With LAK on r²SCAN geometries, we obtain for a Ga atom (bonded to 4 O; 2.29 Å from the defect) at an O vacancy (charge +2; the missing O was bonded to 2 Ga and 1 Zn; nearest metals Ga at 2.3 Å, Zn at 2.4 Å, Ga at 2.4 Å, Ga at 3.1 Å and In at 3.5 Å) in InGaZnO4 (amorphous) (remark: such values missed their lab check; a learned potential made the glass; the sign means little, as η is near 1) a ⁷¹Ga quadrupole coupling constant (C_Q) of -21.1 MHz.